| Crystal | Space group | Method | Calculated Eg (incl. any SOC shift) − small electron polaron level depth [eV] |
|---|---|---|---|
| F9 K5 O6 Ti4 | P-3m1 | derived from HSE06, and from the study of self-trapping (r2SCAN, with the carrier's self-interaction removed), with any spin-orbit correction | 2.93 |
| hafnium germanate | C2 | derived from HSE06, and from the study of self-trapping (r2SCAN, with the carrier's self-interaction removed), with any spin-orbit correction | 2.26 |
| VO(AsO4) | P-1 | derived from HSE06, and from the study of self-trapping (r2SCAN+rVV10, with the carrier's self-interaction removed), with any spin-orbit correction | 2.70 |
| vanadium pentafluoride | R3c | derived from HSE06, and from the study of self-trapping (r2SCAN+rVV10, with the carrier's self-interaction removed), with any spin-orbit correction | 2.46 |
| Ca3TeO6 | P21/c | derived from HSE06, and from the study of self-trapping (r2SCAN, with the carrier's self-interaction removed), with any spin-orbit correction | 2.92 |
| lanthanum orthotellurate | P2₁ | derived from HSE06, and from the study of self-trapping (r2SCAN, with the carrier's self-interaction removed), with any spin-orbit correction | 2.40 |
| Bi3 Lu1 O6 | R-3 | derived from HSE06, and from the study of self-trapping (r2SCAN, with the carrier's self-interaction removed), with any spin-orbit correction | 1.24 |
| Na1 O6 Ta1 Te1 | P312 | derived from HSE06, and from the study of self-trapping (r2SCAN, with the carrier's self-interaction removed), with any spin-orbit correction | 2.61 |